Computed values

Compound, Symmetry, Theory, Minimum optical phonon frequency ω_min at the Γ point (imaginary modes negative) [1/cm]
ordered Sn₀.₅Si₀.₅C, #186, PET-OMAD-S+D3(BJ) (machine-learned potential), 76.33